BLYP predicts that AgAuK₂Te₄Zr [C222] has an energy of mixing ΔE_mix (reference states: K₂Ag₂ZrTe₄ and K₂Au₂ZrTe₄, both in space group C222) of 0.566 meV/atom.